Calculated properties

a-HfSiO4/crystalline MoTaC2 interface, interfacial oxygen 4.5 nm⁻² / r²SCAN with HSE06 band edges (remark: a learned potential made the glass; doubtful) / hole barrier: 4.163 eV
YSe on GaN(10-10) / r2SCAN / interface energy: -0.01 J/m²
film of cubic LaAlO3(110) on tetragonal TiAl(110) / r²SCAN+rVV10 (remark: an idealized interface; this method failed its lab check) / inverse interface capacitance with frozen ions: -0.7 m²/F / added equivalent oxide thickness with frozen ions: -0.2 Å
1L GeS supported on Ag(111) / r²SCAN+rVV10 / unrelaxed work of separation: 0.811 J/m² / spacing: 2.618 Å / work function of the contact: 4.505 eV / change of vacuum level on adding the sheet: -0.254 eV
film of orthorhombic ZnSb(001) on cubic KBr(100) / r²SCAN+rVV10 / work of separation: 0.18 J/m² / shortest distance across: 2.61 Å / interface dipole: 0.77 eV
monolayer ZrS3 stacked on monolayer GaSe / r²SCAN+rVV10 with HSE06 band edges / electron barrier from the lower sheet into the upper: -1.253 eV
Cu(001) on top of PbF2(111) / r²SCAN+rVV10 / spacing: 2.09 Å
PtW on amorphous SiO2 / r2SCAN (remark: a learned potential made the glass) / effective work function: 4.695 eV / work function of the parted electrode: 4.853 eV / unrelaxed work of separation: 0.647 J/m²
InAs/ZnSe0.125Te0.875 on InAs(110) / HSE06 with spin–orbit coupling / hole barrier from the first layer into the second: 0.157 eV / calculated first layer's gap: 0.300 eV / calculated second layer's gap: 1.796 eV
Fm-3m HfN(100) on Fd-3m ScNi2(100) / r²SCAN+rVV10 / work of separation: 3.07 J/m² / shortest distance across: 2.14 Å / contact potential: -1.83 eV
cubic AlAs(110)/tetragonal CuAlSe2(110) heterojunction / r²SCAN+rVV10 with dielectric-dependent hybrid r²SCAN band edges (remark: this method missed its lab check) / conduction offset (film less substrate): -0.16 eV
film of cubic PtP2(110) on cubic GaN(110) / r²SCAN+rVV10 / work of separation: 2.02 J/m² / shortest distance across: 1.67 Å / interface dipole: 0.53 eV